| Compound | Case | Theory | d_min(Ge_ads-Ir_surf) [Å] |
|---|---|---|---|
| GeH4 adsorbed on the clean Ir(111) surface | coverage 0.98 per nm², reacted: split into GeH (on Ir) and 3 × H (on Ir), 3 Ge-H bonds opened | rev-vdW-DF2 | 2.40 |